Computed values

Formula  Space group  Functional  V/N [Å3/atom]
Na<sub>3</sub>LiAgCl<sub>3</sub>Br<sub>2</sub>  Imm2  PET-MAD-S 1.6 (machine-learned potential)  22.5